First-principles data

Ga-Zn-O in the amorphous phase (Ga:Zn at. ratio 2:1), O atom (neighbours Ga at 1.84 Å (which has 5 O), Ga at 1.88 Å (4 O), Zn at 1.96 Å (4 O)), pristine structure from quench run 7, 1 eV line broadening, absolute energy scale set by the measured peak of ZnO by LAK with a full core hole on r2SCAN geometries (remark: not checked against measurements; a learned potential made the glass) => O K-edge σ_abs at peak 1 of 3 1.03 Mb, cross section at the 2nd of 3 maxima in the O K-edge NEXAFS 0.94 Mb, O K-edge XAS peak height (absolute cross section, 3rd of 3 peaks) 0.37 Mb
amorphous In-Zn oxide (In:Zn = 5:1), O atom (neighbours In at 2.12 Å (which has 6 O), In at 2.15 Å (5 O), In at 2.16 Å (6 O), In at 2.22 Å (6 O)), defect-free, quenched sample 1, 1 eV broadening, energy scale calibrated to ZnO's measured peak by r2SCAN with a full core hole (remark: not checked against measurements; a learned potential made the glass) => O K-edge σ_abs at peak 1 of 2 1.05 Mb, cross section at the 2nd of 2 maxima in the O K-edge NEXAFS 0.96 Mb
InGaZnO4 (amorphous, low density, 5.24 g/cm³), O atom (neighbours Ga at 1.84 Å (which has 4 O), Ga at 1.84 Å (4 O), Zn at 2.02 Å (4 O)), pristine structure from quench run 7, 1 eV line broadening, absolute energy scale set by the measured peak of ZnO by r2SCAN with half a core hole (remark: not checked against measurements; a learned potential made the glass) => O K-edge σ_abs at peak 1 of 2 1.40 Mb, cross section at the 2nd of 2 maxima in the O K-edge NEXAFS 0.41 Mb
amorphous In-Ga-Zn-O (In:Ga:Zn = 3:2:1), O atom (of a hydroxyl; neighbours Zn at 2.03 Å (which has 4 O), In at 2.23 Å (5 O), In at 2.24 Å (6 O); H at 0.969 Å; 0.97 Å from the defect) at interstitial H (charge +1; as a hydroxyl; nearest metals Zn at 2.3 Å, In at 2.4 Å, In at 2.6 Å, In at 2.7 Å and In at 3.5 Å), 1 eV smearing, energy calibration from the experimental ZnO peak position by LAK with a full core hole on r2SCAN geometries (remark: not checked against measurements; a learned potential made the glass) => O K-edge σ_abs at peak 1 of 3 1.05 Mb, cross section at the 2nd of 3 maxima in the O K-edge NEXAFS 1.10 Mb, O K-edge XAS peak height (absolute cross section, 3rd of 3 peaks) 0.70 Mb
amorphous Ga2O3, O atom (neighbours Ga at 1.85 Å (which has 4 O), Ga at 1.91 Å (5 O), Ga at 1.96 Å (5 O); 2.31 Å from the defect) at an O vacancy (charge +2; the missing O was bonded to 4 Ga; nearest metals Ga at 2.1 Å, Ga at 2.2 Å, Ga at 2.3 Å, Ga at 2.5 Å and Ga at 3.4 Å), 1 eV broadening, energy scale calibrated to ZnO's measured peak by r2SCAN with a full core hole (remark: not checked against measurements; a learned potential made the glass) => O K-edge σ_abs at peak 1 of 4 1.19 Mb, cross section at the 2nd of 4 maxima in the O K-edge NEXAFS 1.00 Mb, O K-edge XAS peak height (absolute cross section, 3rd of 4 peaks) 0.79 Mb, O K-edge XAS intensity at the top of peak 4 of 4 (as a cross section) 0.64 Mb
amorphous In-Zn oxide (In:Zn = 1:5), O atom (neighbours Zn at 1.91 Å (which has 4 O), Zn at 1.92 Å (4 O), Zn at 2.10 Å (5 O), In at 2.18 Å (6 O)), defect-free, quenched sample 4, 1 eV broadening, energy scale calibrated to ZnO's measured peak by r2SCAN with a full core hole (remark: not checked against measurements; a learned potential made the glass) => O K-edge σ_abs at peak 1 of 3 1.11 Mb, cross section at the 2nd of 3 maxima in the O K-edge NEXAFS 0.54 Mb, O K-edge XAS peak height (absolute cross section, 3rd of 3 peaks) 0.49 Mb
In-Zn-O in the amorphous phase (In:Zn at. ratio 2:1), O atom (of a hydroxyl; neighbours In at 2.19 Å (which has 6 O), In at 2.23 Å (5 O), In at 2.23 Å (5 O); H at 0.986 Å; 0.99 Å from the defect) at interstitial H (charge +1; as a hydroxyl; nearest metals Zn at 2.3 Å, In at 2.6 Å, In at 2.7 Å, In at 2.7 Å and In at 2.8 Å), 1 eV smearing, energy calibration from the experimental ZnO peak position by r2SCAN with a full core hole (remark: not checked against measurements; a learned potential made the glass; the structure isn't a minimum in HSE06) => O K-edge σ_abs at peak 1 of 4 0.78 Mb, cross section at the 2nd of 4 maxima in the O K-edge NEXAFS 1.11 Mb, O K-edge XAS peak height (absolute cross section, 3rd of 4 peaks) 1.15 Mb, O K-edge XAS intensity at the top of peak 4 of 4 (as a cross section) 0.42 Mb
amorphous In-Ga-Zn oxide (In:Ga:Zn = 3:1:2), O atom (neighbours Ga at 1.92 Å (which has 5 O), Zn at 2.07 Å (4 O), In at 2.14 Å (5 O), Zn at 2.22 Å (5 O)), defect-free, quenched sample 6, 1 eV broadening, energy scale calibrated to ZnO's measured peak by r2SCAN with half a core hole (remark: not checked against measurements; a learned potential made the glass) => O K-edge σ_abs at peak 1 of 3 1.51 Mb, cross section at the 2nd of 3 maxima in the O K-edge NEXAFS 0.82 Mb, O K-edge XAS peak height (absolute cross section, 3rd of 3 peaks) 0.38 Mb
amorphous In-Ga-Zn oxide (In:Ga:Zn = 2:3:1), O atom (neighbours Ga at 1.83 Å (which has 4 O), Ga at 1.88 Å (4 O), In at 2.12 Å (5 O)), defect-free, quenched sample 7, 1 eV broadening, energy scale calibrated to ZnO's measured peak by r2SCAN with a full core hole (remark: not checked against measurements; a learned potential made the glass) => O K-edge σ_abs at peak 1 of 2 1.10 Mb, cross section at the 2nd of 2 maxima in the O K-edge NEXAFS 1.43 Mb
Ga-Zn-O in the amorphous phase (Ga:Zn at. ratio 5:1), O atom (of a hydroxyl; neighbours Ga at 1.89 Å (which has 5 O), Ga at 1.90 Å (5 O); H at 1.004 Å; 1.0 Å from the defect) at interstitial H (charge +1; as a hydroxyl; nearest metals Zn at 2.4 Å, Ga at 2.6 Å, Ga at 2.6 Å, Zn at 2.8 Å and Zn at 2.8 Å), 1 eV smearing, energy calibration from the experimental ZnO peak position by r2SCAN with a full core hole (remark: not checked against measurements; a learned potential made the glass) => O K-edge σ_abs at peak 1 of 3 0.94 Mb, cross section at the 2nd of 3 maxima in the O K-edge NEXAFS 1.28 Mb, O K-edge XAS peak height (absolute cross section, 3rd of 3 peaks) 0.79 Mb
In-Ga-O in the amorphous phase (In:Ga at. ratio 1:5), O atom (neighbours Ga at 1.89 Å (which has 4 O), Ga at 1.95 Å (5 O), In at 2.31 Å (6 O), In at 2.57 Å (6 O)), pristine structure from quench run 7, 1 eV line broadening, absolute energy scale set by the measured peak of ZnO by r2SCAN with half a core hole (remark: not checked against measurements; a learned potential made the glass) => O K-edge σ_abs at peak 1 of 3 1.15 Mb, cross section at the 2nd of 3 maxima in the O K-edge NEXAFS 0.94 Mb, O K-edge XAS peak height (absolute cross section, 3rd of 3 peaks) 0.46 Mb
amorphous In-Ga-Zn-O (In:Ga:Zn = 1:4:1), O atom (neighbours Ga at 1.84 Å (which has 4 O), Ga at 1.86 Å (4 O), Ga at 2.05 Å (5 O), In at 2.50 Å (7 O)), pristine structure from quench run 5, 1 eV line broadening, absolute energy scale set by the measured peak of ZnO by LAK with a full core hole on r2SCAN geometries (remark: not checked against measurements; a learned potential made the glass) => O K-edge σ_abs at peak 1 of 2 1.72 Mb, cross section at the 2nd of 2 maxima in the O K-edge NEXAFS 0.62 Mb
In-Ga-O in the amorphous phase (In:Ga at. ratio 1:1), O atom (neighbours In at 2.01 Å (which has 5 O), In at 2.04 Å (5 O), In at 2.22 Å (6 O)), pristine structure from quench run 7, 1 eV line broadening, absolute energy scale set by the measured peak of ZnO by r2SCAN with half a core hole (remark: not checked against measurements; a learned potential made the glass) => O K-edge σ_abs at peak 1 of 3 0.89 Mb, cross section at the 2nd of 3 maxima in the O K-edge NEXAFS 0.85 Mb, O K-edge XAS peak height (absolute cross section, 3rd of 3 peaks) 0.54 Mb
amorphous In-Ga-Zn-O (In:Ga:Zn = 1:3:6), O atom (neighbours Ga at 1.81 Å (which has 4 O), Zn at 1.92 Å (4 O), Zn at 1.97 Å (4 O)), pristine structure from quench run 8, 1 eV line broadening, absolute energy scale set by the measured peak of ZnO by r2SCAN with half a core hole (remark: not checked against measurements; a learned potential made the glass) => O K-edge σ_abs at peak 1 of 3 0.78 Mb, cross section at the 2nd of 3 maxima in the O K-edge NEXAFS 1.45 Mb, O K-edge XAS peak height (absolute cross section, 3rd of 3 peaks) 0.46 Mb
amorphous In-Ga-Zn-O (In:Ga:Zn = 5:1:6), O atom (neighbours Zn at 1.94 Å (which has 3 O), Zn at 1.98 Å (4 O), Zn at 1.98 Å (4 O), In at 2.16 Å (5 O); 3.17 Å from the defect) at an O vacancy (charge +2; the missing O was bonded to 1 In and 2 Zn; nearest metals In at 2.2 Å, Zn at 2.7 Å, Zn at 2.8 Å, Zn at 2.8 Å and Zn at 3.0 Å), 1 eV smearing, energy calibration from the experimental ZnO peak position by LAK with a full core hole on r2SCAN geometries (remark: not checked against measurements; a learned potential made the glass; includes a lasting rearrangement of the glass) => O K-edge σ_abs at peak 1 of 2 0.94 Mb, cross section at the 2nd of 2 maxima in the O K-edge NEXAFS 0.46 Mb
amorphous In-Ga-Zn oxide (In:Ga:Zn = 3:1:1), O atom (neighbours Ga at 1.84 Å (which has 4 O), Zn at 2.04 Å (5 O), Zn at 2.17 Å (4 O), In at 2.22 Å (4 O); 2.71 Å from the defect) at an O vacancy (charge 0; the missing O was bonded to 2 In and 2 Zn; nearest metals In at 1.6 Å, In at 1.8 Å, Zn at 2.3 Å, Zn at 2.5 Å and Zn at 3.2 Å), 1 eV broadening, energy scale calibrated to ZnO's measured peak by LAK with a full core hole on r2SCAN geometries (remark: not checked against measurements; a learned potential made the glass; includes a lasting rearrangement of the glass) => O K-edge σ_abs at peak 1 of 3 0.96 Mb, cross section at the 2nd of 3 maxima in the O K-edge NEXAFS 0.74 Mb, O K-edge XAS peak height (absolute cross section, 3rd of 3 peaks) 0.57 Mb
amorphous In-Ga-Zn oxide (In:Ga:Zn = 4:2:3), O atom (neighbours Zn at 2.01 Å (which has 5 O), In at 2.11 Å (5 O), In at 2.12 Å (5 O), Ga at 2.15 Å (5 O); 2.77 Å from the defect) at an O vacancy (charge +2; the missing O was bonded to 2 In and 1 Ga; nearest metals In at 2.3 Å, In at 2.3 Å, Ga at 2.4 Å, Zn at 2.6 Å and Zn at 3.4 Å), 1 eV broadening, energy scale calibrated to ZnO's measured peak by r2SCAN with a full core hole (remark: not checked against measurements; a learned potential made the glass) => O K-edge σ_abs at peak 1 of 4 0.90 Mb, cross section at the 2nd of 4 maxima in the O K-edge NEXAFS 1.01 Mb, O K-edge XAS peak height (absolute cross section, 3rd of 4 peaks) 0.60 Mb, O K-edge XAS intensity at the top of peak 4 of 4 (as a cross section) 0.47 Mb
Ga-Zn-O in the amorphous phase (Ga:Zn at. ratio 1:5), O atom (neighbours Ga at 1.87 Å (which has 4 O), Zn at 1.89 Å (3 O), Zn at 1.99 Å (4 O), Zn at 2.37 Å (4 O); 2.66 Å from the defect) at an O vacancy (charge +2; the missing O was bonded to 1 Ga and 2 Zn; nearest metals Zn at 2.2 Å, Zn at 2.3 Å, Ga at 2.7 Å, Ga at 3.1 Å and Zn at 3.3 Å), 1 eV smearing, energy calibration from the experimental ZnO peak position by r2SCAN with half a core hole (remark: not checked against measurements; a learned potential made the glass; includes a lasting rearrangement of the glass) => O K-edge σ_abs at peak 1 of 3 1.08 Mb, cross section at the 2nd of 3 maxima in the O K-edge NEXAFS 0.98 Mb, O K-edge XAS peak height (absolute cross section, 3rd of 3 peaks) 0.61 Mb
amorphous In-Ga-Zn oxide (In:Ga:Zn = 10:1:1), O atom (neighbours Zn at 2.06 Å (which has 5 O), In at 2.10 Å (5 O), In at 2.17 Å (6 O), In at 2.19 Å (6 O)), defect-free, quenched sample 5, 1 eV broadening, energy scale calibrated to ZnO's measured peak by r2SCAN with a full core hole (remark: not checked against measurements; a learned potential made the glass) => O K-edge σ_abs at peak 1 of 3 1.01 Mb, cross section at the 2nd of 3 maxima in the O K-edge NEXAFS 0.63 Mb, O K-edge XAS peak height (absolute cross section, 3rd of 3 peaks) 0.64 Mb
amorphous In-Ga-Zn-O (In:Ga:Zn = 1:2:1), O atom (neighbours Ga at 1.82 Å (which has 4 O), Ga at 1.84 Å (5 O), Ga at 2.08 Å (5 O)), pristine structure from quench run 6, 1 eV line broadening, absolute energy scale set by the measured peak of ZnO by r2SCAN with a full core hole (remark: not checked against measurements; a learned potential made the glass) => O K-edge σ_abs at peak 1 of 3 0.90 Mb, cross section at the 2nd of 3 maxima in the O K-edge NEXAFS 1.19 Mb, O K-edge XAS peak height (absolute cross section, 3rd of 3 peaks) 0.42 Mb
amorphous In-Ga-Zn-O (In:Ga:Zn = 2:1:1), O atom (neighbours Ga at 1.88 Å (which has 5 O), Zn at 2.08 Å (4 O), Zn at 2.10 Å (5 O), In at 2.15 Å (5 O)), pristine structure from quench run 7, 1 eV line broadening, absolute energy scale set by the measured peak of ZnO by r2SCAN with half a core hole (remark: not checked against measurements; a learned potential made the glass) => O K-edge σ_abs at peak 1 of 3 1.04 Mb, cross section at the 2nd of 3 maxima in the O K-edge NEXAFS 0.94 Mb, O K-edge XAS peak height (absolute cross section, 3rd of 3 peaks) 0.66 Mb
amorphous In-Ga-Zn oxide (In:Ga:Zn = 2:1:3), O atom (neighbours Ga at 1.81 Å (which has 4 O), Zn at 2.01 Å (4 O), Zn at 2.09 Å (4 O), Zn at 2.13 Å (5 O)), defect-free, quenched sample 5, 1 eV broadening, energy scale calibrated to ZnO's measured peak by r2SCAN with a full core hole (remark: not checked against measurements; a learned potential made the glass) => O K-edge σ_abs at peak 1 of 3 0.93 Mb, cross section at the 2nd of 3 maxima in the O K-edge NEXAFS 0.95 Mb, O K-edge XAS peak height (absolute cross section, 3rd of 3 peaks) 0.94 Mb
amorphous In-Ga-Zn-O (In:Ga:Zn = 5:1:3), O atom (of a hydroxyl; neighbours In at 2.18 Å (which has 5 O), In at 2.20 Å (6 O), Zn at 2.38 Å (5 O); H at 0.998 Å; 1.0 Å from the defect) at interstitial H (charge +1; as a hydroxyl; nearest metals Zn at 2.4 Å, Ga at 2.4 Å, In at 2.4 Å, In at 2.5 Å and Zn at 2.6 Å), 1 eV smearing, energy calibration from the experimental ZnO peak position by LAK with a full core hole on r2SCAN geometries (remark: not checked against measurements; a learned potential made the glass) => O K-edge XANES peak cross-section (only peak) 1.08 Mb
In-Ga-O in the amorphous phase (In:Ga at. ratio 1:2), O atom (neighbours Ga at 1.84 Å (which has 5 O), Ga at 1.90 Å (5 O), In at 2.12 Å (6 O)), pristine structure from quench run 4, 1 eV line broadening, absolute energy scale set by the measured peak of ZnO by LAK with a full core hole on r2SCAN geometries (remark: not checked against measurements; a learned potential made the glass) => O K-edge σ_abs at peak 1 of 2 0.93 Mb, cross section at the 2nd of 2 maxima in the O K-edge NEXAFS 0.79 Mb